First-principles data

| Formula | Space group | Case | Method | Remark | top zone-centre optical mode [cm^-1] |
|---|---|---|---|---|---|
| NaLuS2 | R-3m | +3.6% shear strain between [1-100] and [11-20] | DFT-r2SCAN | without LO-TO splitting | 291 |
| SnHgSeTe | R3m | - | PET-OMAD-S (machine-learned potential) | without LO-TO splitting | 127 |